At the GGA-PBEsol level, Hf3NbTa4Ge4 [Amm2, no. 38] (remark: doubtful: the cell and its end members may not have kept one structure) shows an energy relative to the composition-weighted average of HfTaGe and NbTaGe in their I4/mmm forms of -9.504 meV per atom.
According to HSE06 hybrid DFT, HfNb3Ta4Ge4 [Amm2] (remark: doubtful: the cell and its end members may not have kept one structure) has an energy relative to the composition-weighted average of HfTaGe and NbTaGe in their I4/mmm forms of -7.629 meV per atom.